Simulation summary

QSGW gives chalcopyrite MgSiP2 [I-42d] a minimum vertical gap Eg,dir in qsGW of 2.61 eV. In the lab, it shows a band gap of 2.03 eV (chalcopyrite). r²SCAN+rVV10 gives As4S4 [#15] a calculated direct gap Eg^dir of 2.03 eV.